Simulation summary

[r2SCAN+rVV10] Im-3m Na (110)/F-43m TiPtGe (110) stack: shortest distance across = 2.94 Å, interface dipole = -1.51 eV
[r2SCAN+rVV10] I4/mmm Ba4Sb2O (001)/R-3c LaAlO3 (01-12) stack: shortest distance across = 2.40 Å
[r2SCAN+rVV10] P63/mmc V2AlC(0001) on P-31m InSiTe3(0001): shortest distance across = 2.42 Å, interface dipole = 0.44 eV
[r2SCAN+rVV10] P6_3/mmc Zr (10-10)/Fm-3m ScN (100) stack: shortest distance across = 2.14 Å, interface dipole = 0.76 eV
[r2SCAN+rVV10] P6_3/mmc Ti2AlC (0001)/I4/mmm Sr2ZnN2 (110) stack: shortest distance across = 2.04 Å, interface dipole = 2.55 eV
[r2SCAN+rVV10] R-3m Sb (0001)/Fd-3m La2Zr2O7 (110) stack: shortest distance across = 3.18 Å, interface dipole = 0.14 eV
[r2SCAN+rVV10] Pm-3m FeRh(110) on P63/mmc Al5C3N(0001): shortest distance across = 2.22 Å, interface dipole = 1.53 eV
[r2SCAN+rVV10] Pm-3m VIr3 (100)/R-3m MgCN2 (01-12) stack: shortest distance across = 2.12 Å, interface dipole = 1.73 eV
[r2SCAN+rVV10] P6_3mc MoN (11-20)/C2/c Ta2O5 (100) stack: shortest distance across = 2.04 Å, interface dipole = -1.23 eV
[r2SCAN+rVV10] I4/m Nb5Se4(110) on Fm-3m SrS(100): shortest distance across = 2.84 Å, interface dipole = 0.86 eV
[r2SCAN+rVV10] P63/mmc NbSe2(0001) on P-3m1 CaMg2As2(0001): shortest distance across = 2.65 Å, interface dipole = 1.77 eV
[r2SCAN+rVV10] P-6m2 ZrTe (10-10)/R-3m CuCrO2 (1-102) stack: shortest distance across = 3.05 Å